Osmium at the indium position (Os$_{\mathrm{In}}$) in bixbyite In$_{2}$O$_{3}$ (space group Ia$\bar{3}$) (charge +3, spin 1, on the In site with 6 O at a mean 2.19 Å, about C2 symmetry, nucleus: In with 6 O at 2.10 to 2.34 Å, 3.41 Å from the atom with the most spin, mean of 2 alike) was studied in hybrid DFT (HSE06) (remark: the isotropic part lacks core polarization), where its principal ¹¹⁵In hyperfine value (smallest in size) equals 43.5 MHz, its principal ¹¹⁵In hyperfine value (middle in size) equals 44.2 MHz and its principal ¹¹⁵In hyperfine value (largest in size) equals 54.8 MHz.